{"formula": "zinc-blende aluminum arsenide", "case": "hydrogen at an interstitial site, charge +1, atom: As with 1 H at 1.54 Å and 3 Al at 2.48 Å, 1.5 Å from the defect", "xc": "PBEsol ΔSCF on r2SCAN geometries", "remark": "such values missed their lab check", "ΔBE(As 3d) vs. defect-free bulk [eV]": 1.07}
{"formula": "zinc-blende gallium arsenide", "sg": "F-43m, #216", "case": "hydrogen at an interstitial site adjacent to oxygen substituting for arsenic, charge +2, atom: As with 4 Ga at 2.40 to 2.51 Å, 3.0 Å from the defect", "xc": "HSE06 ΔSCF on r2SCAN geometries", "remark": "such values missed their lab check; one k-point can split like atoms by about 0.3 eV", "ΔBE(As 3d) vs. defect-free bulk [eV]": 0.64}
{"formula": "commensurately strained Al0.25Ga0.75As on (001) GaAs", "case": "mean line of the regular As atoms inside the Al0.25Ga0.75As in a stack", "xc": "r2SCAN ΔSCF on HSE06 geometries", "remark": "one small model of the interface; the alloy is an ordered stand-in; includes this model's interface dipole", "As 3d core-electron binding energy shift (ΔCEBE), with the GaAs interior average set to zero [eV]": -0.04}
{"formula": "C", "sg": "Fd-3m", "case": "As on C's site next to O on C's site, charge +1, atom: As with 1 O at 1.77 Å and 4 C at 1.78 to 2.20 Å, part of the defect", "xc": "HSE06 ΔSCF on r2SCAN geometries", "remark": "such values missed their lab check", "As 3d BE shift referenced to the arsenic-on-carbon defect with charge +1 [eV]": -0.12}
{"formula": "α-quartz SiO2", "sg": "P3221", "case": "As on Si's site next to a vacancy of Si, charge -3, atom: As with 4 O at 1.61 to 1.75 Å, part of the defect", "xc": "r2SCAN ΔSCF", "remark": "such values missed their lab check; an unsure alignment", "As 3d BE shift referenced to the arsenic-on-silicon defect with charge +1 [eV]": -4.30, "As 3d BE shift due to initial-state effects, relative to the As-on-Si defect at q = +1 [eV]": -4.30}
{"formula": "Al2O3/In0.5Ga0.5As(001) stack (As-terminated substrate)", "case": "As atom (bonded to 1 H at 1.50 Å, 1 As at 2.48 Å, 1 Ga at 2.57 Å and 1 In at 2.66 Å; 1.4 Å into the In0.5Ga0.5As from the interface) in a stack", "xc": "HSE06 ΔSCF", "remark": "atoms' shifts narrowly missed their lab check; one small model of the interface; the alloy is an ordered stand-in", "As 3d core-electron binding energy shift (ΔCEBE), with the In0.5Ga0.5As interior average set to zero [eV]": 1.03}
{"formula": "monoclinic gallium oxide", "case": "arsenic substituting for oxygen, charge +1, on the O site with 3 Ga at 1.84 to 1.94 Å, atom: As with 1 O at 1.94 Å and 3 Ga at 2.28 to 2.29 Å, part of the defect", "xc": "r2SCAN ΔSCF", "remark": "such values missed their lab check", "As 3d BE shift referenced to the arsenic-on-gallium defect with charge +2 [eV]": -3.75, "As 3d BE shift due to initial-state effects, relative to the As-on-Ga defect at q = +2 [eV]": -3.64, "final-state contribution to the As 3d core-level shift relative to As on the Ga site in charge state +2 [eV]": -0.11}
{"formula": "diamond cubic silicon", "sg": "Fd-3m, #227", "case": "arsenic at a substitutional site adjacent to aluminum at a substitutional site, charge 0, atom: As with 3 Si at 2.40 Å and 1 Al at 2.48 Å, part of the defect", "xc": "HSE06 ΔSCF on r2SCAN geometries", "remark": "such values missed their lab check; one k-point can split like atoms by about 0.3 eV", "As 3d BE shift referenced to the arsenic-on-silicon defect with charge +1 [eV]": -0.69}
{"formula": "cubic BAs", "sg": "F-43m", "case": "interstitial H next to interstitial H, charge 0, atom: As with 1 H at 1.50 Å and 3 B at 2.04 Å, 1.5 Å from the defect", "xc": "HSE06 ΔSCF on r2SCAN geometries", "remark": "such values missed their lab check", "ΔBE(As 3d) vs. defect-free bulk [eV]": 0.04}
{"formula": "CuAu-I ordered InGaAs2", "sg": "P-4m2, #115", "case": "hydrogen at an interstitial site adjacent to silicon substituting for gallium, In and Ga in alternate (001) planes (the real alloy is mostly random), charge 0, atom: As with 1 Si at 2.38 Å, 1 Ga at 2.49 Å and 2 In at 2.65 Å, 2.4 Å from the defect", "xc": "HSE06 ΔSCF on r2SCAN geometries", "remark": "such values missed their lab check; one k-point can split like atoms by about 0.3 eV", "ΔBE(As 3d) vs. defect-free bulk [eV]": 0.21}
{"formula": "4H-silicon carbide", "case": "carbon-site vacancy adjacent to arsenic substituting for silicon, 4H polytype, charge +1, on the C site with 4 Si at 1.88 to 1.90 Å and the Si site with 4 C at 1.89 to 1.90 Å, atom: As with 3 C at 1.97 Å, part of the defect", "xc": "r2SCAN ΔSCF", "remark": "such values missed their lab check", "As 3d BE shift referenced to the arsenic-on-silicon defect with charge +1 [eV]": -1.53, "As 3d BE shift due to initial-state effects, relative to the As-on-Si defect at q = +1 [eV]": -1.56, "final-state contribution to the As 3d core-level shift relative to As on the Si site in charge state +1 [eV]": 0.03}
{"formula": "rutile germanium dioxide", "case": "germanium-site vacancy adjacent to arsenic substituting for germanium, charge -3, atom: As with 6 O at 1.71 to 1.95 Å, part of the defect", "xc": "r2SCAN ΔSCF", "remark": "such values missed their lab check", "As 3d BE shift referenced to the arsenic-on-germanium defect with charge +1 [eV]": -1.79, "As 3d BE shift due to initial-state effects, relative to the As-on-Ge defect at q = +1 [eV]": -1.79, "final-state contribution to the As 3d core-level shift relative to As on the Ge site in charge state +1 [eV]": 0.00}